Simulation summary

[r2SCAN+rVV10] CoCp2 adsorbed on bare monoclinic HfO2(-111), molecular adsorption, coverage 0.76 nm⁻²: deformation energy of the substrate = 0.16 eV, adsorbate distortion energy = 0.03 eV, E_int between the deformed adsorbate and surface = -1.31 eV, nonlocal dispersion contribution to the adsorption energy = -0.53 eV
[r2SCAN+rVV10] MeCHO adsorbed on α-cristobalite SiO2(101) with 2.4 OSiMe3 and 2.4 OH per nm², molecular adsorption, coverage 0.61 nm⁻² (remark: distant slab atoms move, so it may depend on the cell's size; one of several forms of this termination; at best metastable, as a reacted form is lower in r2SCAN+rVV10): deformation energy of the substrate = 0.22 eV, adsorbate distortion energy = 0.02 eV, E_int between the deformed adsorbate and surface = -0.93 eV, nonlocal dispersion contribution to the adsorption energy = -0.29 eV
[r2SCAN+rVV10] EtNH2 adsorbed on a free monolayer of MoS2, coverage 0.72 per nm², intact: deformation energy of the substrate = 0.00 eV, adsorbate distortion energy = 0.00 eV, E_int between the deformed adsorbate and surface = -0.32 eV, nonlocal dispersion contribution to the adsorption energy = -0.21 eV
[r2SCAN+rVV10] atomic N adsorbed on bare bixbyite Y2O3(111), surface coverage 0.52 /nm²: deformation energy of the substrate = 0.42 eV, E_int between the deformed adsorbate and surface = -2.36 eV, nonlocal dispersion contribution to the adsorption energy = -0.09 eV, ΔZPE of adsorption = 0.08 eV, highest adsorbate harmonic frequency = 921 cm^-1
[r2SCAN+rVV10] H2S adsorbed on Si(111), with one H on each top Si atom, coverage 0.87 per nm², intact: deformation energy of the substrate = 0.00 eV, adsorbate distortion energy = 0.00 eV, E_int between the deformed adsorbate and surface = -0.12 eV, nonlocal dispersion contribution to the adsorption energy = -0.08 eV, ΔZPE of adsorption = 0.02 eV, highest adsorbate harmonic frequency = 2699 cm^-1
[r2SCAN+rVV10] EtCOOH adsorbed on bare Cu(111), molecular adsorption, coverage 1.14 nm⁻²: deformation energy of the substrate = 0.05 eV, adsorbate distortion energy = 0.08 eV, E_int between the deformed adsorbate and surface = -0.85 eV, nonlocal dispersion contribution to the adsorption energy = -0.29 eV
[r2SCAN+rVV10] Hf(OEt)4 adsorbed on TiN(111), with a full layer of NH in the places of the next N, molecular adsorption, coverage 0.68 nm⁻² (remark: an idealized termination): deformation energy of the substrate = 0.79 eV, adsorbate distortion energy = 2.91 eV, E_int between the deformed adsorbate and surface = -5.07 eV, nonlocal dispersion contribution to the adsorption energy = -1.01 eV
[r2SCAN+rVV10] hexafluorobutadiene adsorbed on bare Si0.5Ge0.5(100), with buckled dimers (p(2×2)), molecular adsorption, coverage 0.82 nm⁻² (remark: one random arrangement of the alloy): deformation energy of the substrate = 0.58 eV, adsorbate distortion energy = 3.74 eV, E_int between the deformed adsorbate and surface = -6.94 eV, nonlocal dispersion contribution to the adsorption energy = -0.37 eV
[r2SCAN+rVV10] tricarbonyl(1,3-cyclohexadiene)ruthenium adsorbed on bare β-Mo2N(001), molecular adsorption, coverage 0.69 nm⁻² (remark: the surface is metastable, as it has a lower form; at best metastable, as a reacted form is lower in r2SCAN+rVV10): deformation energy of the substrate = 1.74 eV, adsorbate distortion energy = 3.82 eV, E_int between the deformed adsorbate and surface = -9.20 eV, nonlocal dispersion contribution to the adsorption energy = -0.99 eV
[r2SCAN+rVV10] (3-aminopropyl)triethoxysilane adsorbed on Ru(0001), with a quarter layer of O in hcp hollows (2×2), molecular adsorption, coverage 0.57 nm⁻²: deformation energy of the substrate = 0.18 eV, adsorbate distortion energy = 0.52 eV, E_int between the deformed adsorbate and surface = -3.59 eV, nonlocal dispersion contribution to the adsorption energy = -1.26 eV
[r2SCAN+rVV10] CF₂ on hydroxylated rutile SnO₂ (110) with 4.7 on-top OH and 4.7 bridging OH groups per nm², molecular adsorption, coverage 0.78 nm⁻² (remark: at best metastable, as a reacted form is lower in r2SCAN+rVV10; a bond of the surface opens): deformation energy of the substrate = 3.04 eV, adsorbate distortion energy = 0.25 eV, E_int between the deformed adsorbate and surface = -4.98 eV, nonlocal dispersion contribution to the adsorption energy = -0.23 eV, ΔZPE of adsorption = 0.12 eV, highest adsorbate harmonic frequency = 1204 cm^-1
[r2SCAN+rVV10] iPrOH adsorbed on hydroxylated wurtzite ZnO(10-10), with 3.0 terminal OH, 3.0 bridging OH and 3.0 H2O per nm², molecular adsorption, coverage 0.75 nm⁻²: deformation energy of the substrate = 0.44 eV, adsorbate distortion energy = 0.06 eV, E_int between the deformed adsorbate and surface = -1.36 eV, nonlocal dispersion contribution to the adsorption energy = -0.28 eV
[r2SCAN+rVV10] N₂/fluorinated α-Al₂O₃(0001) (15.3 bridging F nm⁻²), molecular adsorption, coverage 0.73 nm⁻²: deformation energy of the substrate = 0.00 eV, adsorbate distortion energy = 0.00 eV, E_int between the deformed adsorbate and surface = -0.10 eV, nonlocal dispersion contribution to the adsorption energy = -0.08 eV, ΔZPE of adsorption = 0.01 eV, highest adsorbate harmonic frequency = 2429 cm^-1
[r2SCAN+rVV10] MgCp2 adsorbed on amorphous Si3N4 with 4.3 NH2 and 4.3 NH per nm², molecular adsorption, coverage 0.86 nm⁻² (remark: partly dissociated, with a bond stretched by over 18%; one small patch, and a learned potential made the glass; the surface is metastable, as it has a lower form): deformation energy of the substrate = 0.69 eV, adsorbate distortion energy = 1.76 eV, E_int between the deformed adsorbate and surface = -3.68 eV, nonlocal dispersion contribution to the adsorption energy = -0.57 eV
[r2SCAN+rVV10] O₃ adsorbate on a hydroxylated In₂O₃(111) surface (bixbyite structure) with a bridging OH coverage of 3.4 per nm², molecular adsorption, coverage 0.56 nm⁻²: deformation energy of the substrate = 0.10 eV, adsorbate distortion energy = 0.08 eV, E_int between the deformed adsorbate and surface = -1.02 eV, nonlocal dispersion contribution to the adsorption energy = -0.21 eV, ΔZPE of adsorption = 0.04 eV, highest adsorbate harmonic frequency = 1164 cm^-1
[r2SCAN+rVV10] AlMeCl2 adsorbed on bare NiAl(110), molecular adsorption, coverage 1.08 nm⁻²: deformation energy of the substrate = 0.17 eV, adsorbate distortion energy = 1.44 eV, E_int between the deformed adsorbate and surface = -3.27 eV, nonlocal dispersion contribution to the adsorption energy = -0.41 eV